DFT results

1. Ge4O9Sn (space group C2): r²SCAN average Sn vibrational frequency ωav 95 cm⁻¹, average Ge vibrational frequency ωav 292 cm⁻¹, average O vibrational frequency ωav 479 cm⁻¹
2. O6PtSr2Zn (space group R-3): r²SCAN mean phonon frequency 282 cm⁻¹, Debye temperature ΘD based on the mean phonon frequency ⟨ω⟩ 540 K, width of the widest forbidden frequency range between phonon bands 67 cm⁻¹, zero-point energy correction 52.4 meV atom⁻¹, specific heat cv at 298 K 0.391 J/g·K